Simulation summary

1. monoclinic zirconium oxide (space group P2_1/c), nearest-neighbor Ta_Zr–Y_Zr pair, charge -1, spin 1/2, about C1 symmetry, nucleus: Zr with 7 O at 2.07 to 2.26 Å, 3.46 Å from the atom with the most spin: DD-PBE0 on HSE06 geometries spin density integrated over the atom's Voronoi cell 0.015 electrons
2. 3C-carborundum (space group F-43m), point defect Fe_Si, 3C polytype, charge +1, spin 1/2, about D2d symmetry, nucleus: Si with 4 C at 1.88 to 1.89 Å, 4.36 Å from the atom with the most spin, mean of 2 alike: PBEsol on HSE06 geometries (remark: the ground state is unsure; may be spin-contaminated; not a gapped ground state in this method) spin density integrated over the atom's Voronoi cell 0.000 electrons
3. zinc-blende Si0.5Ge0.5, point defect Mn_Si, an ordered alloy, charge +1, spin 1, about Td symmetry, nucleus: Si with 4 Ge at 2.40 Å, 6.79 Å from the atom with the most spin, mean of 12 alike: DFT-HSE06 (remark: may be spin-contaminated) spin density integrated over the atom's Voronoi cell -0.004 electrons, PAW-sphere p spin population of the atom -0.002 electrons
4. alpha-Al2O3 (space group R-3c), Pt on Al's site, charge -1, spin 1, about C3 symmetry, nucleus: Pt with 6 O at 2.09 to 2.22 Å, part of the defect and with the most spin: DD-PBE0 on HSE06 geometries spin density integrated over the atom's Voronoi cell 1.394 electrons
5. wurtzite AlN (space group P63mc), Ag on Al's site, charge -1, spin 1/2, about C3v symmetry, nucleus: Ag with 4 N at 2.14 to 2.18 Å, part of the defect, 2.14 Å from the atom with the most spin: DD-PBE0 on HSE06 geometries spin density integrated over the atom's Voronoi cell 0.316 electrons
6. diamond cubic Si (space group Fd-3m), Sn on Si's site next to interstitial Cr, charge +1, spin 5/2, about C2v symmetry, nucleus: Si with 4 Si at 2.33 to 2.42 Å and 1 Cr at 2.48 Å, 2.48 Å from the atom with the most spin, mean of 2 alike: PBEsol on HSE06 geometries spin density integrated over the atom's Voronoi cell 0.128 electrons
7. hexagonal La2O3 (space group P-3m1), N on O's site next to N on O's site, charge -1, spin 1/2, on the O site with 6 La at a mean 2.73 Å and the O site with 4 La at a mean 2.39 Å, about Cs symmetry, nucleus: La with 6 O at 2.37 to 2.86 Å and 1 N at 2.39 Å, 5.08 Å from the atom with the most spin: DFT-HSE06 (remark: this charge is never the stable one) spin density integrated over the atom's Voronoi cell 0.003 electrons, PAW-sphere p spin population of the atom 0.001 electrons, Nd↑ − Nd↓ in the atom's PAW sphere 0.001 electrons, f-orbital spin population in the atom's PAW sphere 0.001 electrons
8. monoclinic hafnium dioxide (space group P2_1/c), nearest-neighbor In_Hf–H_i pair, charge +1, spin 1/2, about C1 symmetry, nucleus: Hf with 7 O at 2.07 to 2.20 Å, 2.07 Å from the atom with the most spin: r²SCAN on HSE06 geometries spin density integrated over the atom's Voronoi cell -0.016 electrons
9. anatase titania, vanadium-for-Ti substitution, charge -1, spin 1, about C2v symmetry, nucleus: Ti with 6 O at 1.93 to 2.01 Å, 3.0 Å from the atom with the most spin, mean of 2 alike: DFT-HSE06 spin density integrated over the atom's Voronoi cell 0.007 electrons, atomic s spin population ρs (PAW sphere) 0.001 electrons, Nd↑ − Nd↓ in the atom's PAW sphere 0.006 electrons
10. carbon (C) (space group Fd-3m), nearest-neighbor Al_C–C_i pair, charge 0, spin 1/2, about C1 symmetry, nucleus: C with 4 C at 1.42 to 1.57 Å and 1 Al at 2.24 Å, 2.2 Å from the atom with the most spin: r²SCAN on HSE06 geometries spin density integrated over the atom's Voronoi cell 0.035 electrons
11. ordered Hf0.5Zr0.5O2 (space group Pc), nearest-neighbor La_Zr–W_Hf pair, polar orthorhombic phase, Hf and Zr in alternate (001) planes, charge -2, spin 3/2, about C1 symmetry, nucleus: Zr with 7 O at 2.05 to 2.22 Å, 3.48 Å from the atom with the most spin: r²SCAN on HSE06 geometries spin density integrated over the atom's Voronoi cell 0.013 electrons
12. germanium (Ge), nearest-neighbor Bi_Ge–S_Ge pair, at the measured lattice, charge 0, spin 1/2, about Cs symmetry, nucleus: Ge with 3 Ge at 2.43 to 2.45 Å and 1 Bi at 2.72 Å, 6.18 Å from the atom with the most spin: DFT-HSE06 (remark: this charge is never the stable one; sensitive to the k-mesh) spin density integrated over the atom's Voronoi cell 0.023 electrons, atomic s spin population ρs (PAW sphere) 0.007 electrons, PAW-sphere p spin population of the atom 0.009 electrons
13. indium(III) phosphide (InP), nearest-neighbor O_P–Va_In pair, charge -1, spin 1/2, about Cs symmetry, nucleus: P with 4 In at 2.56 to 2.57 Å, 4.05 Å from the atom with the most spin: DFT-HSE06 spin density integrated over the atom's Voronoi cell 0.038 electrons, atomic s spin population ρs (PAW sphere) 0.002 electrons, PAW-sphere p spin population of the atom 0.022 electrons
14. beta-trisilicon tetranitride, nearest-neighbor C_Si–Mg_Si pair, charge -1, spin 1/2, about C1 symmetry, nucleus: Si with 4 N at 1.68 to 1.75 Å, 3.25 Å from the atom with the most spin: DFT-HSE06 spin density integrated over the atom's Voronoi cell 0.003 electrons, atomic s spin population ρs (PAW sphere) -0.001 electrons, PAW-sphere p spin population of the atom -0.001 electrons, Nd↑ − Nd↓ in the atom's PAW sphere 0.004 electrons
15. zinc-blende GaP (space group F-43m), O on P's site next to interstitial H, charge +1, spin 1/2, about Cs symmetry, nucleus: P with 4 Ga at 2.35 to 2.36 Å, 5.82 Å from the atom with the most spin, mean of 2 alike: PBEsol on HSE06 geometries (remark: this charge is never the stable one) spin density integrated over the atom's Voronoi cell 0.018 electrons
16. cubic yttrium(III) oxide (space group Ia-3), nearest-neighbor Al_Y–Va_O pair, charge -1, spin 1/2, on the Y site with 6 O at a mean 2.28 Å, about C1 symmetry, nucleus: Y with 5 O at 2.18 to 2.34 Å, 4.12 Å from the atom with the most spin: r²SCAN on HSE06 geometries spin density integrated over the atom's Voronoi cell 0.201 electrons